Calculated properties

At the r2SCAN+U level, monoclinic Li2NiF5 (space group C2/m) shows a theoretical band gap of 1.7 eV. At the DFT-PBE level, B2 ZrPd shows a theoretical band gap of 0.0 eV. According to DFT (r2SCAN), D03 Fe3Ga has a theoretical band gap of 0.0 eV. According to hybrid DFT (HSE06), monoclinic ScZrTi2N5 (space group Cm) has a theoretical band gap of 2.3 eV. At the hybrid DFT (HSE06) level, tetragonal SrCaIrH5 (space group P4/nmm) shows a theoretical band gap of 1.3 eV. According to r2SCANh, tetragonal La3Ti2N5I2 (space group I4/mmm) has a theoretical band gap of 2.1 eV. At the DFT (r2SCAN) level, cubic BaLaMgRuO6 (space group F-43m) shows a theoretical band gap of 1.0 eV. At the r2SCAN+D4 level, β-germanium(IV) bromide shows a theoretical band gap of 3.4 eV. According to DFT-PBE, hexagonal CsGdS2 (space group P6_3/mmc) has a theoretical band gap of 2.0 eV. At the G0W0 with spin-orbit coupling level, cubic cesium hexabromoselenate (space group Fm-3m) shows a theoretical band gap of 3.1 eV. According to r2SCAN+rVV10, CsN5 (space group Imm2) (no spin) has a theoretical band gap of 5.7 eV. According to hybrid DFT (HSE06), rhombohedral Zr2SBr2 (space group R3m) has a theoretical band gap of 0.0 eV. At the hybrid DFT (HSE06) level, RbScHfO4 (space group P-1) shows a theoretical band gap of 5.8 eV. At the hybrid DFT (HSE06) level, RhTeI (space group C2/m) shows a theoretical band gap of 1.2 eV. According to hybrid DFT (HSE06), NaGaH4 (space group I-4) has a theoretical band gap of 5.9 eV. At the hybrid DFT (HSE06) level, LaBiO3 (space group P21/m) shows a theoretical band gap of 4.0 eV.